Computed values

B2 HfPt by r2SCAN => magnetic moment 0.00 Bohr magnetons per atom
GaP doped to 10^18.5 cm⁻³ with zinc, grown at 700 °C in 10^−2 bar of hydrogen with the anion chemical potential a fraction 0.2 of the way from the anion-poor to the anion-rich limit, and subsequently annealed at 500 °C by VASP (PBEsol) (remark: an upper limit) => log₁₀(compensating charge density/cm⁻³) 12